Computed values

| Compound | Space group | System | Method | Remark | Result |
|---|---|---|---|---|---|
| W-site Ni paired with a neighbouring S vacancy in free-standing ML 2H-WS2 | - | - | rev-vdW-DF2 | - | q at EF = E_VBM + Eg/2 0.00 e |
| Bi on B's site beside a vacancy of N in free-standing monolayer h-BN | - | - | r2SCAN+rVV10 | - | q at EF = E_VBM + Eg/2 0.00 e |
| Co adatom on freestanding monolayer 1T-HfS2 | - | - | HSE | - | q at EF = E_VBM + Eg/2 1 e; most positive stable charge state 2 e; minimum stable defect charge q_min 0.00 e |
| In on Si's site in free-standing monolayer WSi2N4 | - | - | HSE | - | q at EF = E_VBM + Eg/2 -1 e; most positive stable charge state 0.00 e; minimum stable defect charge q_min -1 e |
| S adatom on freestanding monolayer 1T-PtSe2 | - | - | rev-vdW-DF2 | - | q at EF = E_VBM + Eg/2 0.00 e |
| InAlP2 | P-4m2 | K on Al's site, with the pure elements as reservoirs | HSE | not checked against measurements | lowest-formation-energy charge state at midgap -2 e; formation energy in the +1 charge state with the Fermi level at the valence band maximum 4.08 eV; formation energy in the -1 charge state with the Fermi level at the valence band maximum 5.01 eV; formation energy in the -2 charge state with the Fermi level at the valence band maximum 6.09 eV |
| OH on Sb's site in free-standing monolayer antimonene (buckled honeycomb) | - | - | r2SCAN+rVV10 | - | q at EF = E_VBM + Eg/2 0.00 e |
| adatom of Ni on free-standing puckered monolayer SnS | - | - | dielectric-dependent range-separated hybrid r2SCAN | a charge is only barely stable | q at EF = E_VBM + Eg/2 0.00 e; most positive stable charge state 2 e; minimum stable defect charge q_min -2 e |
| Si_S in free-standing monolayer 1T-PtS2 | - | - | HSE | a charge is only barely stable | q at EF = E_VBM + Eg/2 0.00 e; most positive stable charge state 1 e; minimum stable defect charge q_min -1 e |
| Pb_Sn in free-standing monolayer 1T-SnSe2 | - | - | rev-vdW-DF2 | - | q at EF = E_VBM + Eg/2 0.00 e |
| Te_S + V_S pair on opposite faces of a free-standing 2H-MoS2 monolayer | - | - | rev-vdW-DF2 | - | q at EF = E_VBM + Eg/2 0.00 e |
| Al substituting for Se in free-standing monolayer InSe | - | - | r2SCAN+rVV10 | - | q at EF = E_VBM + Eg/2 0.00 e |
| Pt adatom on freestanding monolayer 1T-HfSe2 | - | - | rev-vdW-DF2 | - | q at EF = E_VBM + Eg/2 0.00 e |
| Ag_Pd in free-standing monolayer penta-PdS2 | - | - | dielectric-dependent range-separated hybrid r2SCAN | - | q at EF = E_VBM + Eg/2 0.00 e; most positive stable charge state 1 e; minimum stable defect charge q_min -1 e |